Computed values

[PET-OMat-S (machine-learned potential)] orthorhombic Pt6Ni5Si (Cmmm): volume = 13 Å³ per atom
[PET-OMat-S+D3(BJ) (machine-learned potential)] monoclinic Hg6Te5Se (Pm): volume = 34 Å³ per atom
[GGA-PBEsol] orthorhombic CaMgTi4O8 (Amm2): volume = 10 Å³ per atom
[PET-OMAD-S (machine-learned potential)] hexagonal ScPd6PbGe (P-6): volume = 16 Å³ per atom
[GGA-PBEsol] LuCuCoAs2 (F222): volume = 16 Å³ per atom
[revTPSS] monoclinic WTiSiGe3 (C2): volume = 15 Å³ per atom
[SG4] rhombohedral Mo2Mn3Co (R-3m): volume = 12 Å³ per atom
[HSE03] monoclinic RuIrCu3Al5 (Cm): volume = 14 Å³ per atom